Computed values

Calculations on ordered CdSe0.5S0.5 [#26] with hybrid DFT (HSE06) yield a calculated energy band gap of 1.8 eV.
Calculations on Rb2WMo2O10 (rubidium tungsten molybdenum oxide) [#19] with hybrid DFT (HSE06) yield a calculated energy band gap of 4.5 eV.
With hybrid DFT (HSE06), we obtain for L-SbOF a calculated energy band gap of 4.5 eV.
Calculations on ThTiBr4Cl4 [I-4] with DD-r2SCANH with spin-orbit coupling yield a calculated energy band gap of 4.3 eV.
With hybrid DFT (HSE06), we obtain for skutterudite Sn3Ir2Te3 [#148] a calculated energy band gap of 1.1 eV.
With hybrid DFT (HSE06), we obtain for Zn4Te5 (zinc telluride) [#5] a calculated energy band gap of 1.8 eV.
With G0W0 with spin-orbit coupling, we obtain for PbPdF6 (lead palladium fluoride) [#148] a calculated energy band gap of 4.2 eV.
With DFT (r2SCAN), we obtain for Lu3TlN (lutetium thallium nitride) [#221] a calculated energy band gap of 0.0 eV.
Calculations on LuZnSi [P-6m2] with r2SCAN+rVV10 yield a calculated energy band gap of 0.0 eV.
With DFT (r2SCAN), we obtain for intermetallic V3Ga2Al7 [#139] a calculated energy band gap of 0.0 eV.
Calculations on K2Ga2Sb2O7 [#147] with hybrid DFT (HSE06) yield a calculated energy band gap of 4.4 eV.
Calculations on SrAuTeF [#129] with r2SCAN+rVV10 yield a calculated energy band gap of 1.1 eV.